DFT results

free pair of neutral chromium and lutetium atoms, different orbitals for different spins, lowest state found by scalar-relativistic r2SCAN => total spin squared ⟨S²⟩ at an interatomic distance of 2.2 Å 9.11, total spin squared ⟨S²⟩ at an interatomic distance of 2.4 Å 9.32
HfSiO4 in I41/amd, N on O's site, charge 0, spin 1/2, about Cs symmetry, nucleus: N with 1 Si at 1.71 Å and 2 Hf at 2.16 to 2.27 Å, part of the defect and with the most spin by PBEsol on HSE06 geometries => ¹⁴N Fermi contact hyperfine constant 16.4 MHz, axial part b of the ¹⁴N hyperfine interaction (A∥ = a_iso + 2b) 34.8 MHz, CQ(¹⁴N) 5.59 MHz, spin-up minus spin-down electron count in the atom's Voronoi cell 0.784 electrons
second transition state in the aqueous cleavage of the Si-O bond of Si(CH3)2(CH2OC(O)(C(CH3)(=CH2)))-OCH2CH3 by OH⁻, 3 further explicit waters, etchant at 1 mol/L, associative path; at this point: Si-O breaks by ωB97M-V/SMD//B3LYP-D4 => Wiberg index of the scissile Si–O bond to the leaving group 0.15, IAO charge on the central Si atom 1.52 e, leaving O atom charge (IAO) -0.72 e
fluorinated bixbyite In2O3(111), with 10.1 F per nm², band of the In-F stretch of F bonded to two In (4 modes per cell), 1.8 nm² cell by GGA-PBEsol (remark: not checked against measurements; one of several forms of this termination; noisy force constants; less sure, as it couples to atoms that were held) => integrated IR absorption intensity per cell, polarised along the surface normal 70 km/mol